Simulation summary

free-standing (001) slab of polar orthorhombic (Pca21) HfO₂ with 4 cation layers, polar axis [001], clean surfaces, cell relaxed in plane, unrelaxed areas, surfaces named by the polarization before relaxation; r2SCAN+rVV10 (remark: not checked against measurements); total energy of the corresponding bulk phase relative to the bulk m-phase (P21/c) 44.8 meV per cation